At the r2SCAN meta-GGA level, an In atom (bonded to 4 O; 1.98 Å from the defect) at an O vacancy (charge +2; the missing O was bonded to 1 In and 2 Ga; nearest metals In at 2.0 Å, Ga at 2.7 Å, Ga at 3.0 Å, Ga at 3.2 Å and Ga at 3.7 Å) in a-InGaZnO4 at a low density of 4.75 g/cm³ (remark: such values missed their lab check, which had only other elements; a learned potential made the glass; includes a lasting rearrangement of the glass) shows a ¹¹⁵In quadrupolar coupling constant C_Q of 284 MHz and an asymmetry η_Q of the quadrupole coupling tensor of 0.85.